DFT results

We ran PW91 on a sheet of HfPtS4 (P2/m) (1 layer) (remark: doubtful: the cell's symmetry or starting geometry may have kept it from a lower structure) and found that its E_vac − E_CBM is 5.25 eV.